Computed values

DFT-PBE gives PtAu3Bi2Sn2 [P3m1] (remark: doubtful: the cell and its end members may not have kept one structure) an energy of mixing from Pt2BiSn and Au2BiSn in the P-6m2 structure of -1.533 meV/atom.
AM05 predicts that PtAuBiSn [P3m1] (remark: doubtful: the cell and its end members may not have kept one structure) has an energy of mixing from Pt2BiSn and Au2BiSn in the P-6m2 structure of 1.637 meV/atom.